Simulation summary

| crystal | symmetry | system | experimental value | functional | remark | specific surface energy [J/m²] |
|---|---|---|---|---|---|---|
| epsilon-Cu3Sb | Pmmn | (100) surface, 8.6 Å film | - | r²SCAN | - | 0.78 |
| Nb3Mo4 (1 0 0) | C2/m | d_slab = 10.1 Å | - | r²SCAN | doubtful: it includes the strain energy of another functional's geometry | 3.31 |
| TaNbN2 (11-20) | P-6m2 | d_slab = 4.5 Å | - | PET-OMat-S (machine-learned potential) | - | 2.18 |
| Cu3Zn (11-20) | R-3m | d_slab = 5.1 Å | - | MACE-MPA-0 (machine-learned potential) | - | 1.27 |
| SnP | P-3m1 | (11-20) surface, 8.3 Å film | - | GGA-PBE | - | 0.43 |
| NiCuAl2 (1 1 0) | P4/mmm | d_slab = 6.2 Å | - | GGA-PBE | - | 1.27 |
| Ti2CSi (0 1 0) | Pmc21 | d_slab = 14.1 Å | - | RPBE | doubtful: it includes the strain energy of another functional's geometry | 1.82 |
| CoAg | P-6m2 | (11-20) surface, 8.0 Å film | - | GGA-PBE | doubtful: it includes the strain energy of another functional's geometry | 1.06 |
| In4P2AsSb (0 1 0) | Cm | d_slab = 10.9 Å | - | GGA-PBEsol | doubtful: it includes the strain energy of another functional's geometry | 0.53 |
| HfTi2N3 | P-3m1 | (10-10) surface, 5.3 Å film | - | vdW-DF | doubtful: it includes the strain energy of another functional's geometry | 2.67 |
| alpha-V2O5 | Pmmn | (010) surface, 17.5 Å film | - | GGA-PBE | doubtful: it includes the strain energy of another functional's geometry | 0.46 |
| NbWMo (0 1 0) | Fmm2 | d_slab = 11.3 Å | - | PET-OMat-S (machine-learned potential) | - | 2.74 |
| FeSi-type OsSi | P213 | (001) surface, 4.8 Å film | - | LAK | doubtful: it includes the strain energy of another functional's geometry | 2.44 |
| SrBr2 (strontium bromide) | Pnma | (1 0 0) slab, d_slab = 5.8 Å | - | PET-OMat-S (machine-learned potential) | - | 0.08 |
| Mg3SSeTe (11-20) | P3m1 | d_slab = 10.6 Å | - | GGA-PBE | doubtful: it includes the strain energy of another functional's geometry | 0.34 |
| InAl2As2Sb (0 1 0) | Imm2 | d_slab = 4.2 Å | - | PET-OMat-S+D3(BJ) (machine-learned potential) | - | 0.66 |
| CuTaS3 | Pnma | (001) surface, 5.8 Å film | - | AM05 | doubtful: it includes the strain energy of another functional's geometry | 0.14 |
| PdNi2 (0 0 1) | C2/c | d_slab = 6.3 Å | - | EAM (force field) | - | 1.56 |
| Ag (silver) | Fm-3m | (1 1 0) slab, d_slab = 5.7 Å | Ag (Fm-3m): mean surface energy = 1.14 J/m² | revPBE | doubtful: it includes the strain energy of another functional's geometry | 0.73 |
| Sb4S3Te3 | C2/m | (010) surface, 6.1 Å film | - | PW91 | doubtful: it includes the strain energy of another functional's geometry | 0.42 |
| MoRh | P-6m2 | (11-20) surface, 4.1 Å film | - | GGA-PBEsol | - | 2.95 |
| In4GaP3Sb2 | R3m | (11-20) surface, 4.3 Å film | - | PET-MAD-S 1.6 (machine-learned potential) | - | 0.42 |
| hexagonal cadmium telluride (10-10) | - | d_slab = 4.0 Å | - | GGA-PBE | doubtful: it includes the strain energy of another functional's geometry | 0.22 |
| CuPt-ordered AlGaAs2 (11-20) | - | d_slab = 8.0 Å | - | PET-OMAD-S (machine-learned potential) | - | 0.70 |